First-principles data

According to GGA-PBEsol, ScLaS2 (R3m) (on the lattice of LaYS2) has a ρab (phonon-limited, 300 K) of 28.45 micro-ohm cm, a phonon resistivity ρph parallel to c at room temperature of 65.20 micro-ohm cm, a λ of 0.170 and an electron mean free path λ (300 K) of 10.69 nm.

At the HSE12s level, PdLiP (F-43m) shows a calculated E_gap of 0.00 eV.

According to PET-OMat-S (machine-learned potential), Ru5TiSi4 (P4/mmm) has a bulk modulus B of 236 GPa.

According to r²SCAN, Cd4MgO5 (I-4) (-1.5% uniaxial strain along [001]) (remark: without LO-TO splitting) has an ω_max(Γ) of 517 1/cm.

According to LDA, AlIn4CuTe8 (P-42m) has a volume per atom of 32.3 Å³/atom.

When AlTi2N (MAX phase, P63/mmc) is measured, the band gap is 0 eV (a metal, no gap). At the GGA-PBEsol level, AlTi2N (R3m) shows a calculated E_gap of 0.00 eV.

At the PBEsol+DMFT level, Au5Mn (Cmmm) shows a long-time d-shell moment in the paramagnet (maximum over sites) of 3.953 μB and a largest equal-time local magnetic moment of any d shell of 4.025 μB.

At the MACE-MPA-0 (machine-learned potential) level, Cu3Au-type SnPt3 (-0.5% biaxial strain in the (111) plane) (remark: without LO-TO splitting) shows an ω_max(Γ) of 163 1/cm.

At the LDA level, lithium aluminum disulfide (LiAlS2) (P-4m2) shows an elastic constant C33 of 73.17 GPa, an elastic constant C44 of 23.05 GPa, a ν (Hill average) of 0.327, a longitudinal wave velocity of the polycrystalline aggregate of 6.242 km/s, a shear sound speed (polycrystalline) of 3.168 km/s and a Debye temperature from elastic constants of 397.2 K.

At the GGA-PBEsol level, CsK2Nb3O9 (P3m1) shows an εs of 27.1.

At the r²SCAN level, AuAg2MnS4 (I-42m) (-0.5% biaxial strain in the (001) plane) shows a lowest ω_opt(Γ) (< 0 if imaginary) of -45.02 1/cm.

According to r²SCAN, Ga2CuCo (I-4m2) has an average DOS within approximately ±0.2 eV of the Fermi level of 0.341 states/eV per atom and a Fermi-surface average of vF of 5.226 10⁵ m/s.